Calculated properties

Q: What does GGA-PBEsol give for monoclinic MoIr4Cu3Al4 (space group #5)?
A: The Debye temperature derived from elastic moduli is 368.2 K.

Task: estimate the MACE-MPA-0+D3(BJ) (machine-learned potential) result for Vac_Na^0 in monoclinic NaZnSO4F (space group #15) (32-atom cell, from the pure elements).
Answer: ΔE_f 4.69 eV

Task: estimate the HSE result for tetragonal ScRu2Ga2 (space group #127).
Answer: density of states within about 0.2 eV of the Fermi energy 0.257 states/eV per atom

Task: estimate the r2SCAN-L result for a 2D slab of Hf2TaS3Te3.
Answer: density of states within about 0.4 eV of the Fermi energy 0.424 states/eV per atom

Task: estimate the HSE result for the (10-10) face of hexagonal ScPd2Sn (space group #194) (3.9 Å film).
Answer: workfunction 3.80 eV

Task: estimate the PET-OMAD-S (machine-learned potential) result for a neutral C vacancy (site 2 of 2) in TaNbC2 (space group R3m) (28-atom cell, from the pure elements).
Answer: ΔE_f 1.47 eV

Task: estimate the HISS result for Pb_Al in cubic MnAl12 (space group #204) (1 in 24).
Answer: density of states within about 0.4 eV of the Fermi energy 0.226 states/eV per atom

Q: What does SevenNet-l3i5 (machine-learned potential) give for S_N in tetragonal LaRh2B2N (space group #139) (1 in 5)?
A: The energy of substitution is 0.69 eV.

Task: estimate the PBEsol+SOC result for O substituting for F (next to 1 Co and 2 Mg) in MgCoF4 (space group Cmmm) (under +1% of biaxial strain in the (001) plane ({001} on the underlying tetragonal axes), 6.25% O).
Answer: total spin moment m_s of the cell 12.98 μB, maximum local spin moment 2.865 μB and magnitude of the largest atomic orbital magnetic moment 0.245 μB

Q: What does r²SCAN give for a (111) film of TiRh3 (about 13 Å thick)?
A: The workfunction is 4.65 eV.

Task: estimate the r2SCAN+D3(BJ) result for the (10-10) face of trigonal KRhTe2 (space group #164) (14.1 Å film).
Answer: computed E_g 0.44 eV

Task: estimate the PET-OMAD-S+D3(BJ) (machine-learned potential) result for trigonal KMgSbCl6 (space group #149).
Answer: formation energy from the elements -1.57 eV/atom